Calculated properties

| Compound | System | Method | Remark | Isotropic ⁵¹V hyperfine coupling a [MHz] | Axial ⁵¹V hyperfine coupling b (A∥ = a + 2b) [MHz] |
|---|---|---|---|---|---|
| 4H-carborundum | substitutional vanadium on the Si site, 4H polytype, charge -1, spin 1, on the quasi-cubic site of Si, about C3v symmetry, nucleus: V with 4 C at 2.02 to 2.06 Å, part of the defect and with the most spin | DD-PBE0 on HSE06 geometries | transition-metal guests' couplings missed their lab check; the orbital term is left out, and may be large | -66.8 | 6.45 |